Q: What does hybrid DFT (HSE06) give for a neutral Pd vacancy (site 1 of 3) in LaPd6Cu6 (C2/m) (26-atom cell)?
A: The DOS within ~0.4 eV of EF is 0.248 states/eV per atom.

Q: What does DFT (PBEsol) give for Ni substituting for Mn in MnPd2In (Fm-3m) (1 in 8)?
A: The DOS within ~0.4 eV of EF is 0.511 states/eV per atom, the spin polarisation near the Fermi level is -27.13 %, the cell spin magnetic moment is 30.27 Bohr magnetons and the maximum site-projected spin moment is 3.991 Bohr magnetons.

Q: What does DFT (PBEsol) give for a neutral O interstitial in MgYPd5P2 (P4/mmm) (36-atom cell)?
A: The DOS within ~0.4 eV of EF is 0.292 states/eV per atom.

Task: estimate the GFN1-xTB (tight binding) result for v_S× in Zr₂S₃ (#163) (40 atoms/cell).
Answer: DOS within ~0.4 eV of EF 2.188 states/eV per atom

Task: estimate the DFT (LDA) result for P substituting for Se in Y4TeSe2 (R-3m) (12.5% P).
Answer: DOS within ~0.4 eV of EF 0.652 states/eV per atom

Q: What does HISS give for Cd substituting for Al (site 1 of 3) in Ca2Pt3CuAl4 (C222) (1 in 12)?
A: The DOS within ~0.4 eV of EF is 0.338 states/eV per atom.

Task: estimate the WC result for HfCoPt₂ (#123).
Answer: DOS within ~0.4 eV of EF 0.615 states/eV per atom, spin polarisation near the Fermi level -55.56 % and maximum site-projected spin moment 0.828 Bohr magnetons

Q: What does DFT (r2SCAN) give for In_Zn in YZnGe (#194) (25% In doping)?
A: The DOS within ~0.4 eV of EF is 0.303 states/eV per atom.